Simulation summary

r²SCAN gives Sr$_{7}$Sn$_{3}$O$_{2}$ (space group Cmmm) a ρ$_{calc}$ of 4.88 g/cm3.